Compound, System, Theory, Remark, Isotropic hyperfine interaction constant of the ¹⁷O nucleus [MHz], Principal ¹⁷O HFCC (smallest in magnitude) [MHz], Principal ¹⁷O hyperfine coupling constant of intermediate magnitude [MHz], Largest-magnitude principal component of the oxygen-17 hyperfine interaction [MHz]
non-crystalline Ga-Zn oxide of metal composition Ga:Zn = 2:1, "O atom (neighbours Ga at 1.85 Å (which has 4 O), Ga at 1.87 Å (3 O), Zn at 2.15 Å (5 O); 3.6 Å from the defect) at an O vacancy holding one H (charge 0; as H on metal; the missing O was bonded to 2 Ga and 1 Zn; nearest metals Ga at 1.8 Å, Ga at 1.9 Å, Zn at 3.3 Å, Ga at 3.3 Å and Ga at 3.3 Å)", r2SCAN, not checked against measurements; a learned potential made the glass; the structure isn't a minimum in HSE06; it may ionize in a larger cell; this form is never the stable one in HSE06, -67.0, -53.7, -54.4, -93.0
amorphous 2:1:3 indium-gallium-zinc oxide, "O atom (neighbours Zn at 2.00 Å (which has 4 O), In at 2.07 Å (4 O), In at 2.28 Å (6 O), In at 2.37 Å (5 O); 3.18 Å from the defect) at an O vacancy with one H 2.9 Å away (charge 0; as H on metal; the missing O was bonded to 3 In; the metals nearest to the vacant site are In at 2.1 Å, In at 2.5 Å, In at 2.6 Å, Ga at 2.7 Å and Ga at 3.1 Å)", HSE06 on r2SCAN geometries, not checked against measurements; a learned potential made the glass; the structure isn't a minimum in HSE06; it may ionize in a larger cell; this form is never the stable one in HSE06, -78.6, -69.5, -69.7, -96.4